Task: estimate the PBEsol ΔSCF on r2SCAN+rVV10 geometries result for an N atom (in ClH3NSi; bonded to 2 H and Si; accepting an H bond from O, donating an H bond to O) of the adsorbed product of the step O-SiHCl2* + NH3 → O-SiHCl(NH2)* + HCl (earlier: SiHCl3 binds at O-H and loses Cl as HCl) on hydroxylated α-cristobalite SiO2(101) (single silanols, 4.9 OH/nm²) (adsorbed at a surface density of 0.61 × 10¹⁴ per cm²) (remark: not checked against measurements; the product may have lower forms).
Answer: nitrogen 1s core-electron binding energy shift (ΔCEBE) from N bonded to 3 H in gaseous NH3 -0.53 eV

Task: estimate the PBEsol ΔSCF on r2SCAN+rVV10 geometries result for an N atom (bonded to 2 C and Al) of intact adsorbed Al(NMe2)3 on (-111)-oriented monoclinic HfO2 after surface hydroxylation (2.3 × 10¹⁴ terminal and 2.3 × 10¹⁴ bridging OH groups/cm²) (adsorbed at a surface density of 0.76 × 10¹⁴ per cm²) (remark: not checked against measurements).
Answer: N 1s core-electron binding energy shift (ΔCEBE) from N bonded to 2 C and Al in an isolated Al(NMe2)3 molecule -1.28 eV